Ba$_{2}$MnTaO$_{6}$ (110) surface in No. 139, outermost layer Ba$_{2}$O$_{2}$, subsurface MnTaO$_{4}$ and, on the other side, outermost layer MnTaO$_{4}$, subsurface Ba$_{2}$O$_{2}$ | r²SCAN+U | average surface energy of the two slab faces 1.24 J/m2 | offset of the empty surface band minimum below the bulk CBM 0.73 eV | half the trace of the mean surface stress tensor (tensile positive) 2.7 N/m
stannite copper cadmium tin selenide, Al on the Sn site (Al$_\text{Sn}$), under the most favorable growth conditions for the defect | r²SCAN with HSE06 band edges | E$_{f}$(q = 0, E$_{F}$ = E$_{VBM}$) 0.68 eV | E$_{f}$(q = -1, E$_{F}$ = E$_{VBM}$) 0.71 eV
triple perovskite barium nickel niobate | r²SCAN+U | E$_{f}$ -3.05 eV per atom
CsCl-type NiGa (111) surface, outermost layer half a plane of Ga, subsurface Ni | r2SCAN | WF 4.67 eV
Ir$_{3}$Si$_{5}$ (011) surface in No. 14, outermost layer Si, subsurface half a plane of Si, half a plane of Ir$_{4}$Si$_{2}$, Ir, half a plane of Si, Si, Si and IrSi, from the bulk band edges | HSE06 | electron affinity 3.73 eV
Ag$_{2}$CdZn$_{3}$Ga$_{2}$S$_{8}$ in No. 1, Ag vacancy (V$_\text{Ag}$), 1a position (0, 0, 0), optimal growth conditions for forming this defect | r²SCAN with HSE06 band edges (remark: further charges may be stable) | E$_{f}$(q = +1, E$_{F}$ = E$_{VBM}$) 1.48 eV | E$_{f}$(q = 0, E$_{F}$ = E$_{VBM}$) 1.28 eV | E$_{f}$(q = -1, E$_{F}$ = E$_{VBM}$) 1.58 eV
Al2BiS4 in No. 126, substitutional N impurity at the S site (N_S) | HSE06 | transition level (+/-) above E$_{v}$ 0.78 eV | transition level (+/-) below E$_{c}$ 2.60 eV
C5H10N7NaO2 in P-1, (101) surface, ending in H (out of NaH) over O (out of H2O), 2 H (out of H2O), N, CN, Na (out of NaH) and N, from the bulk band edges | r²SCAN+rVV10 | electron affinity 1.18 eV
Tl3BS3 in P21/m, Pb on Tl's site, site 4f at 0.28 0.55 0.67, in the growth that favours it most | r²SCAN with HSE06 band edges | E$_{form}$ (E$_{F}$ at midgap) 0.31 eV
chalcopyrite GaAlN$_{2}$, Mg on the Al site (Mg$_\text{Al}$) | r²SCAN with HSE06 band edges (remark: further charges may be stable) | acceptor ionization energy (0/-) 0.83 eV | acceptor level (0/-) below E$_{c}$ 3.40 eV
Ba4Nb14O23 in Cmmm, (010) surface, ending in Nb4O5 over Nb4O5 | r2SCAN | WF 3.28 eV
tetragonal strontium hafnate, Li on the Sr site (Li$_\text{Sr}$) | HSE06 (remark: The perfect crystal gains by a distortion that a defect or a carrier set off in another calculation, so it is probably unstable at 0 K, and these numbers are for the undistorted form) | transition level (+/-) above E$_{v}$ 0.76 eV | transition level (+/-) below E$_{c}$ 4.97 eV
Li$_{3}$LaAs$_{2}$ (01$\bar{1}$1) surface in No. 164, outermost layer half a plane of Li, subsurface Li and As, from the bulk band edges | HSE06 | electron affinity 2.69 eV
BN in F-43m, Mg on B's site next to a vacancy of B | PBE0 (remark: Mg_B–v_B(+1) can rearrange into a lower defect; the host may rearrange around Mg_B–v_B(+1); Mg_B–v_B(0) can rearrange into a lower defect; Mg_B–v_B can rearrange into a lower defect) | donor level (+/0) above E$_{v}$ 0.49 eV
cubic scandium oxide, C on the O site (C$_\text{O}$) | HSE06 | transition level (4+/3+) above E$_{v}$ 2.67 eV | transition level (4+/3+) below E$_{c}$ 3.05 eV | triple donor level (3+/2+) above E$_{v}$ 2.76 eV | triple donor level (3+/2+) below E$_{c}$ 2.96 eV | double donor level (2+/+) above E$_{v}$ 2.99 eV | double donor level (2+/+) below E$_{c}$ 2.73 eV
wurtzite GaN in P63mc, B on Ga's site next to a vacancy of Ga | HSE06 (remark: B_Ga–v_Ga(+2) can rearrange into a lower defect; the host may rearrange around B_Ga–v_Ga(+2); B_Ga–v_Ga can rearrange into a lower defect; another spin is within 0.1 eV) | net spin magnetic moment m$_{s}$ at defect charge +2 1 μ_B
alpha-zinc metaphosphate, native Zn interstitial (Zn$_\text{i}$) | HSE06 (remark: further charges may be stable) | double donor level (2+/+) above E$_{v}$ 5.18 eV | double donor level (2+/+) below E$_{c}$ 1.90 eV | donor level (+/0) above E$_{v}$ 5.30 eV | donor ionization energy (+/0) 1.78 eV
alpha-quartz silica in No. 154, F-Mg pair (F$_\text{i}$–Mg$_\text{Si}$) | HSE06 (remark: Mg_Si–F_i(0) can rearrange into a lower defect; Mg_Si–F_i can rearrange into a lower defect) | net spin magnetic moment m$_{s}$ at defect charge 0 1 μ_B
sodium bifluoride (NaHF$_{2}$) in No. 58, (001) face, outermost layer NaHF$_{2}$, subsurface NaHF$_{2}$ | r2SCAN | outward shift δz of outer Na atoms with respect to mid-slab -0.18 Å | outward shift δz of outer H atoms with respect to mid-slab -0.01 Å | outward shift δz of outer F atoms with respect to mid-slab -0.03 Å
Th$_{3}$Au$_{3}$Pb$_{4}$ in No. 220, Au–Pb exchange defect, charge: 0 | r2SCAN | antisite pair formation energy (nearby sites) 1.22 eV
Zr4SiC3 in P63/mmc, (10-12) surface, ending in half a plane of Zr over C, Si, half a plane of Zr, ZrC, half a plane of Zr, Zr, 2 C, C, Si, Zr, half a plane of Zr and ZrC | r2SCAN | WF 3.40 eV
strontium titanate (SrTiO$_{3}$) in No. 140, Hf$_\text{i}$ diffusion, tetragonal, q=+4 | HSE06 | migration barrier in all three dimensions 3.12 eV
Mg6GeO8 in Fm-3m, F on O's site, site 24e at 0.23 0 0, in the growth that favours it most | r²SCAN with HSE06 band edges | E$_{f}$(q = +1, E$_{F}$ = E$_{VBM}$) -2.63 eV | E$_{f}$(q = 0, E$_{F}$ = E$_{VBM}$) 2.72 eV | E$_{f}$(q = -1, E$_{F}$ = E$_{VBM}$) 7.84 eV
Au$_{2}$(SeO$_{3}$)$_{2}$(SeO$_{4}$) in No. 36, S on the O site (S$_\text{O}$), 8b site (0.08, 0.04, 0.18) | HSE06 | donor level (+/0) above E$_{v}$ 0.63 eV | donor ionization energy (+/0) 2.04 eV
Ni$_{3}$Cu (20$\bar{1}$) surface in No. 12, outermost layer half a plane of Cu, subsurface Ni | r2SCAN | γ$_{surf}$ 2.23 J/m2
Co$_{20}$Al$_{3}$B$_{6}$ (111) surface in No. 225, outermost layer Co, subsurface Al | r2SCAN | WF 4.75 eV
YMg$_{2}$Ni$_{9}$ (01$\bar{1}$2) surface in No. 166, outermost layer 3 Ni, subsurface Mg | r2SCAN | atom-projected moment m of the Ni atoms closest to the surface 0.60 μ_B
AgInAl$_{4}$Te$_{8}$ (100) surface in No. 5, outermost layer Te (out of AlTe$_{2}$), subsurface AlTe (out of AlTe$_{2}$) and Te | r²SCAN+rVV10 | outward shift δz of outer Te atoms with respect to mid-slab 0.03 Å
Ca$_{5}$ZnO$_{6}$ in No. 12 | r²SCAN with HSE06 band edges | p-type pinning energy E$_{pin}$(p) − E$_{VBM}$ 0.64 eV | n-type Fermi-level limit below the conduction band edge 1.58 eV
Hf$_{x}$Ti$_{1-x}$S$_{3}$ (x = 0.733) in No. 11, substitutionally disordered alloy | r²SCAN+rVV10 | E$_{f}$ -1.33 eV per atom
barium magnesium fluoride (BaMgF$_{4}$) in No. 36, Li on the Mg site (Li$_\text{Mg}$), under the most favorable growth conditions for the defect | r²SCAN with HSE06 band edges | E$_{f}$(q = +1, E$_{F}$ = E$_{VBM}$) 1.61 eV | E$_{f}$(q = 0, E$_{F}$ = E$_{VBM}$) 1.85 eV | E$_{f}$(q = -1, E$_{F}$ = E$_{VBM}$) 3.35 eV
tetragonal double perovskite Cs$_{2}$AgAuCl$_{6}$, neutral Cl vacancy (V$_\text{Cl}$), 8h site at (0.27, 0.27, 0), Cl-rich conditions | r²SCAN+rVV10 | defect formation energy without geometry optimisation 2.18 eV | net magnetic moment change Δμ 1 μ_B